Computed values

| Crystal | Space group | Method | Energy separation between the two highest valence bands [eV] |
|---|---|---|---|
| Rb2MgSnS4 | I-4 | r2SCAN+rVV10 | 0.20 |
| C16H11NOS2 | P-1 | r2SCAN+rVV10 | 0.07 |
| CsK2CuS2 | Pnnm | r2SCAN+rVV10 | 0.00 |
| C₁₀H₁₃BrN₂O₄ | No. 4 | r2SCAN+rVV10 | 0.09 |
| Tl2SrF8 | C2/m | r2SCAN | 0.02 |
| CaSn(PO₄)₂ | No. 12 | r2SCAN | 0.33 |
| Y₄OsCl₄ | No. 15 | r2SCAN+rVV10 | 0.02 |
| KTlSeO₄ | No. 63 | r2SCAN | 0.00 |